{"compound": "GaMo2C", "space_group": "R-3m, rhombohedral", "method": "PET-MAD-S 1.6 (machine-learned potential)", "V/N [Å³/atom]": 13.3}
{"compound": "SmLiS2", "space_group": "R-3m, rhombohedral", "method": "hybrid DFT (HSE06)", "magnetic moment per atom [μB per atom]": 1.25}